DFT results

We ran MACE-MPA-0 (machine-learned potential) on SrHg₂Ga₂ [P4/nmm] and found that its bulk elastic modulus is 38 GPa.

We ran HSE06 on BiCuO₂ [R3̄m] and found that its bulk elastic modulus is 109 GPa.

We ran EAM (force field) on Ni₂AgPb [P4/mmm] (remark: doubtful: it relaxed to a cell whose proportions differ from the given one's by over 8%) and found that its bulk elastic modulus is 105 GPa.

When Co₃Ni₂Cu [C2/m] is calculated with SevenNet-0 (machine-learned potential), the bulk elastic modulus is 190 GPa.

We ran r²SCAN on Nb₂MoCu [P4/mmm] and found that its bulk elastic modulus is 195 GPa.

We ran SevenNet-l3i5 (machine-learned potential) on TaCoRh₆ [P4/mmm] and found that its bulk elastic modulus is 240 GPa.

When Zr₃Bi₂P [Cmcm] is calculated with r²SCAN, the bulk elastic modulus is 106 GPa.

When PbGa₂Se₂Te₂ [Cccm] is calculated with PBEsol, the bulk elastic modulus is 34 GPa.

When ZrPt₄Au₄ [I4/mmm] is calculated with EAM (force field), the bulk elastic modulus is 172 GPa.

We ran LDA on trigonal Se [P3221] (remark: doubtful: it relaxed to a cell whose proportions differ from the given one's by over 8%) and found that its bulk elastic modulus is 41 GPa. As measured, it has a bulk modulus of 9.1 GPa (hexagonal, 298 K).

When NbRu4Al [F-43m] is calculated with r²SCAN, the bulk elastic modulus is 252 GPa.

When VTaS₄ [P2/c] is calculated with PBEsol, the bulk elastic modulus is 90 GPa.

When Lu4Si3GeO14 [R-3m] is calculated with MACE-MPA-0 (machine-learned potential), the bulk elastic modulus is 215 GPa.

When Ti₂SSeTe₂ [R3m] is calculated with rVV10, the bulk elastic modulus is 37 GPa.

We ran PET-MAD-S 1.6 (machine-learned potential) on PdSi [Pm-3m] (at 3 GPa) and found that its bulk elastic modulus is 176 GPa.

We ran WC on CsCrSe₂ [R3̄m] and found that its bulk elastic modulus is 49 GPa.

When Cs₅AuO₂S [P4/mmm] is calculated with MACE-MPA-0 (machine-learned potential), the bulk elastic modulus is 21 GPa.

When SrMg₂As₂O₈ [P3̄] is calculated with PBEsol, the bulk elastic modulus is 74 GPa.

We ran PET-OMat-S (machine-learned potential) on L10 FeAu and found that its bulk elastic modulus is 136 GPa.

When Co₃PdTe₈ [C2/m] is calculated with PET-OMat-S (machine-learned potential), the bulk elastic modulus is 42 GPa.

When stannite-type Cu₂MnGeSe₄ is calculated with r²SCAN, the bulk elastic modulus is 65 GPa.

When Mg₂CuAlTe₄ [I4̄2m] is calculated with PBEsol, the bulk elastic modulus is 45 GPa.

We ran r²SCAN on Ca₂MgAg₄Al₃ [P4̄m2] (in the unit cell of Ca₂MgAg₄Ga₃) and found that its bulk elastic modulus is 61 GPa.

When Zr3Pd5 [P4/mmm] (on the lattice of Ti3Pd5) is calculated with PBEsol, the bulk elastic modulus is 293 GPa.